Calculated properties

## AuGe2 (Fm-3m)
SevenNet-0 (machine-learned potential) results
bulk elastic modulus: 72 GPa